Computed values

When one impact of a neutral 35 eV Ar atom on Cl-modified Si(100) (10.2 Cl nm⁻² added to the bare p(2×2) buckled-dimer reconstruction) (normal incidence, aimed 0.1 Å from the highest Si atom, on a line passing 1.85 Å from an Cl 1.0 Å above the top and 0.10 Å from an Si at the top, slab at 0 K, at the moment of greatest force on the projectile) is calculated with r2SCAN molecular dynamics (remark: one trajectory, not a mean), the force acting on the projectile is 49.3 eV/Å, the internuclear distance between the projectile and the closest Si atom is 1.49 Å, the projectile depth coordinate measured from the host's highest atom (positive into the solid) is -1.29 Å and the projectile kinetic energy E_k is 5.51 eV.